Calculated properties

Ti5Si3 in P63/mcm, Au migration by the vacancy mechanism, on Ti's site, paired with a vacancy of Ti by r²SCAN → m_Au at the TS 0.0 μ_B, transition-state relaxation volume 3.9 Å^3, closest Au-Si contact in the saddle-point configuration 2.55 Å, closest Au-Ti contact in the saddle-point configuration 2.81 Å